DFT results

At the HSE12 level, the point defect Lu<sub>Au</sub> in A15 Ta<sub>3</sub>Au (1/8 substitution) shows an electronic density of states near the Fermi level (within about 0.4 eV) of 0.691 states/eV per atom.

According to HSE12, the point defect B<sub>Se</sub> (3-fold site) in lanthanum rhodium selenide (LaRh<sub>6</sub>Se<sub>8</sub>) (space group R-3) (1/16 substitution) has an electronic density of states near the Fermi level (within about 0.4 eV) of 0.303 states/eV per atom.

According to PBEsol+DMFT, the neutral point defect V<sub>F</sub> (2-fold site) in silver nickel gallium fluoride (AgNi<sub>2</sub>GaF<sub>8</sub>) (space group Cmmm) (calculated in a cell of 24 atoms) has a largest paramagnetic-state d-shell local moment at long times of 1.946 μ_B and a maximum equal-time d-shell moment of 1.960 μ_B.

According to r2SCAN, the (010) face of ruthenium chromium phosphide (RuCrP<sub>2</sub>) (space group Pmc2<sub>1</sub>) (12.2 Å slab) has a vacuum work function of 4.09 eV.